Computed values

Crystal & Case & Method & Remark & log10(equilibrium coverage) of the molecularly adsorbed species at 400 °C, as a fraction of sites and with reactions neglected \\
\hline
amorphous SiO2 with 4.1 OH per 100 Å² of surface & MoCl5 adsorbed on a full inhibitor layer of pinacolborane (bound by HBpin + H* → BC6H12O2* + H2; 2.8 per nm²), less one molecule per cell,, 1.45 nm² periodic slab, gas held at 10 Pa & transition-state theory on r²SCAN+rVV10 & not checked against measurements; one patch of a glass that a learned potential made; the slab has a lower form; with estimated vibrations & -8.0 \\